First-principles data

SevenNet-l3i5 (machine-learned potential) predicts that trigonal TaMoN [No. 156] has a Hill-averaged shear modulus G_H of 70.77 GPa, a Hill-averaged Young's modulus of 195.3 GPa, a second-order elastic constant C11 of 354.2 GPa, a second-order elastic constant C12 of 191.8 GPa, a second-order elastic constant C13 of 238.2 GPa and a second-order elastic constant C33 of 439.0 GPa. CHGNet 0.3.0 (machine-learned potential) predicts that orthorhombic IrWO₅ [No. 38] has a V/N of 13.7 Å³ per atom. PET-OMat-S (machine-learned potential) gives tetragonal SnSi₂Ge₃ [No. 119] a Hill-averaged shear modulus G_H of 38.66 GPa, a Hill-averaged Young's modulus of 95.39 GPa, a second-order elastic constant C11 of 116.7 GPa, a second-order elastic constant C12 of 21.79 GPa, a second-order elastic constant C13 of 41.25 GPa and a second-order elastic constant C33 of 95.72 GPa. r2SCAN meta-GGA gives Rb3NiO3 [P21/c] a maximum site-projected spin moment of 1.820 Bohr magnetons.